iron bismuth oxide (Fe₂BiO) (I4₁/amd) by r2SCAN → mass per unit volume 7.88 g/cm3, energy above the convex hull of competing phases 403 meV/atom, cohesive energy per atom 3.93 eV/atom, DOS(E_F) 0.45 per eV per atom